* Cu (Fm-3m), B-O pair (interstitial B and interstitial O), 108-site supercell, 1.35 Å apart, sharing 3 host neighbours, B beside 6 Cu, O beside 4 Cu: DFT (r2SCAN) change in relaxation volume upon pair formation 2.3 Å³, largest shift in position of any host atom 0.46 Å, q_Bader(B) 0.61 e, d_min(B-Cu) 1.99 Å, q_Bader(O) -1.45 e, d_min(O-Cu) 1.90 Å
* cubic Al (Fm3̄m), Ru_Al + O_i defect complex, supercell of 108 sites, pair distance 3.37 Å, 2 shared host neighbours, O with 4 neighbouring Al: DFT (r2SCAN) change in relaxation volume upon pair formation 0.4 Å³, largest shift in position of any host atom 0.16 Å, q_Bader(Ru) -3.33 e, d_min(Ru-Al) 2.73 Å, Ru off-site displacement 0.03 Å, q_Bader(O) -1.86 e